Calculated properties

Compound & Space group & System & Theory & Result \\
\hline
RuWN & R3m & - & PBEsol & ρλ perpendicular to the c-axis 10.34 10⁻¹⁶ Ω m²; c-axis resistivity–mean free path product 21.15 10⁻¹⁶ Ω m² \\
niobium(IV) carbide & P-6m2 & - & PBEsol & ρλ perpendicular to the c-axis 6.540 10⁻¹⁶ Ω m²; c-axis resistivity–mean free path product 8.055 10⁻¹⁶ Ω m² \\
alpha-titanium & P6_3/mmc & - & PBEsol & ρλ perpendicular to the c-axis 12.43 10⁻¹⁶ Ω m²; c-axis resistivity–mean free path product 9.729 10⁻¹⁶ Ω m² \\
SrAlSi & P-6m2 & - & PBE & ρλ perpendicular to the c-axis 16.43 10⁻¹⁶ Ω m²; c-axis resistivity–mean free path product 26.47 10⁻¹⁶ Ω m² \\
anti-NiAs-type niobium mononitride & - & - & r²SCAN & ρλ perpendicular to the c-axis 28.54 10⁻¹⁶ Ω m²; c-axis resistivity–mean free path product 20.09 10⁻¹⁶ Ω m² \\
hcp cadmium metal & - & +1.6% uniaxial strain parallel to [0001] & PBEsol & ρλ perpendicular to the c-axis 12.12 10⁻¹⁶ Ω m²; c-axis resistivity–mean free path product 11.89 10⁻¹⁶ Ω m² \\
rock-salt zirconium mononitride & - & biaxially strained by -1.5% in the (001) plane & PBE & ρλ perpendicular to the c-axis 6.477 10⁻¹⁶ Ω m²; c-axis resistivity–mean free path product 6.742 10⁻¹⁶ Ω m²; elastic strain energy 11.05 meV per atom; mean biaxial stress (tension positive) -9.802 GPa \\
B2 CoAl & Pm-3m & -1.5% biaxial strain in the (001) plane, other dimensions held & PBEsol & ρλ perpendicular to the c-axis 17.73 10⁻¹⁶ Ω m²; c-axis resistivity–mean free path product 14.59 10⁻¹⁶ Ω m²; elastic strain energy 7.394 meV per atom; mean biaxial stress (tension positive) -7.266 GPa \\
NiCu3 & P4/mmm & - & PBEsol & ρλ perpendicular to the c-axis 6.548 10⁻¹⁶ Ω m²; c-axis resistivity–mean free path product 8.217 10⁻¹⁶ Ω m² \\
B2 AgMg & - & +4.5% (001) biaxial strain, out-of-plane dimension fixed & PBE+D3(BJ) & ρλ perpendicular to the c-axis 9.430 10⁻¹⁶ Ω m²; c-axis resistivity–mean free path product 9.428 10⁻¹⁶ Ω m²; elastic strain energy 31.12 meV per atom; mean biaxial stress (tension positive) 5.854 GPa \\
ZrC2 & P6/mmm & using the ZrB2 cell parameters & r²SCAN & ρλ perpendicular to the c-axis 6.712 10⁻¹⁶ Ω m²; c-axis resistivity–mean free path product 8.779 10⁻¹⁶ Ω m² \\
L11 CuPt & - & - & PBE & ρλ perpendicular to the c-axis 6.535 10⁻¹⁶ Ω m²; c-axis resistivity–mean free path product 14.46 10⁻¹⁶ Ω m² \\
AgAl3 & P-3m1 & - & PBEsol & ρλ perpendicular to the c-axis 7.617 10⁻¹⁶ Ω m²; c-axis resistivity–mean free path product 7.063 10⁻¹⁶ Ω m² \\
breithauptite (nickel monoantimonide) & - & - & PBEsol & ρλ perpendicular to the c-axis 9.563 10⁻¹⁶ Ω m²; c-axis resistivity–mean free path product 10.34 10⁻¹⁶ Ω m² \\
TaHfCN & P3m1 & - & PBEsol & ρλ perpendicular to the c-axis 28.95 10⁻¹⁶ Ω m²; c-axis resistivity–mean free path product 11.73 10⁻¹⁶ Ω m² \\
calcium subnitride & R-3m & biaxially strained by +1.5% in the (0001) plane & r²SCAN & ρλ perpendicular to the c-axis 22.65 10⁻¹⁶ Ω m²; c-axis resistivity–mean free path product 320.9 10⁻¹⁶ Ω m²; elastic strain energy 4.417 meV per atom; mean biaxial stress (tension positive) 1.933 GPa \\
MoNbCSi & P3m1 & using the WMoCSi cell parameters & r²SCAN & ρλ perpendicular to the c-axis 12.22 10⁻¹⁶ Ω m²; c-axis resistivity–mean free path product 10.42 10⁻¹⁶ Ω m² \\
CuRuTa2 & P4mm & - & r²SCAN & ρλ perpendicular to the c-axis 14.04 10⁻¹⁶ Ω m²; c-axis resistivity–mean free path product 23.56 10⁻¹⁶ Ω m² \\
β-elemental tin & - & +4.5% (001) biaxial strain, out-of-plane dimension fixed & r²SCAN & ρλ perpendicular to the c-axis 8.283 10⁻¹⁶ Ω m²; c-axis resistivity–mean free path product 10.02 10⁻¹⁶ Ω m²; elastic strain energy 38.29 meV per atom; mean biaxial stress (tension positive) 4.419 GPa \\
PtIrSi2 & P4/mmm & using the IrPtAl2 cell parameters & PBEsol & ρλ perpendicular to the c-axis 7.330 10⁻¹⁶ Ω m²; c-axis resistivity–mean free path product 5.517 10⁻¹⁶ Ω m² \\
β′-ZnCu & - & +2% (111) biaxial strain, out-of-plane dimension fixed & PBEsol & ρλ perpendicular to the c-axis 7.157 10⁻¹⁶ Ω m²; c-axis resistivity–mean free path product 7.108 10⁻¹⁶ Ω m²; elastic strain energy 9.171 meV per atom; mean biaxial stress (tension positive) 5.825 GPa \\
Ta2Ag & P-3m1 & on the lattice of Mo2Ag & PBEsol & ρλ perpendicular to the c-axis 10.33 10⁻¹⁶ Ω m²; c-axis resistivity–mean free path product 4.791 10⁻¹⁶ Ω m² \\
bct indium metal & - & biaxially strained by +1.5% in the (001) plane & LDA & ρλ perpendicular to the c-axis 7.019 10⁻¹⁶ Ω m²; c-axis resistivity–mean free path product 7.549 10⁻¹⁶ Ω m² \\
elemental silver & - & biaxially strained by -1% in the (001) plane & PBEsol & ρλ perpendicular to the c-axis 8.377 10⁻¹⁶ Ω m²; c-axis resistivity–mean free path product 8.316 10⁻¹⁶ Ω m²; elastic strain energy 0.797 meV per atom; mean biaxial stress (tension positive) -0.839 GPa \\
AlAg2Ti & P4mm & using the TiCu2Al cell parameters & PBEsol & ρλ perpendicular to the c-axis 10.02 10⁻¹⁶ Ω m²; c-axis resistivity–mean free path product 9.946 10⁻¹⁶ Ω m² \\
MoSi2-type PdTi2 & I4/mmm & biaxially strained by +1.5% in the (001) plane & PBEsol & ρλ perpendicular to the c-axis 10.02 10⁻¹⁶ Ω m²; c-axis resistivity–mean free path product 14.86 10⁻¹⁶ Ω m²; elastic strain energy 4.218 meV per atom; mean biaxial stress (tension positive) 2.984 GPa \\
Zn3Ni & P4/mmm & - & r²SCAN & ρλ perpendicular to the c-axis 8.480 10⁻¹⁶ Ω m²; c-axis resistivity–mean free path product 8.273 10⁻¹⁶ Ω m² \\
copper & - & +2.25% (001) biaxial strain, out-of-plane dimension fixed & PBEsol & ρλ perpendicular to the c-axis 6.696 10⁻¹⁶ Ω m²; c-axis resistivity–mean free path product 6.772 10⁻¹⁶ Ω m²; elastic strain energy 11.57 meV per atom; mean biaxial stress (tension positive) 6.912 GPa \\
CdTi & P4/nmm & biaxially strained by +3% in the (001) plane & r²SCAN & ρλ perpendicular to the c-axis 15.30 10⁻¹⁶ Ω m²; c-axis resistivity–mean free path product 15.04 10⁻¹⁶ Ω m²; mean biaxial stress (tension positive) 3.709 GPa \\
hcp metallic lithium & - & - & revPBE+D3(BJ) & ρλ perpendicular to the c-axis 8.556 10⁻¹⁶ Ω m²; c-axis resistivity–mean free path product 9.210 10⁻¹⁶ Ω m² \\
epsilon-hafnium(II) hydride & - & - & LDA & ρλ perpendicular to the c-axis 19.24 10⁻¹⁶ Ω m²; c-axis resistivity–mean free path product 17.98 10⁻¹⁶ Ω m² \\
PdHf2 & I4/mmm & - & r²SCAN & ρλ perpendicular to the c-axis 11.98 10⁻¹⁶ Ω m²; c-axis resistivity–mean free path product 12.39 10⁻¹⁶ Ω m² \\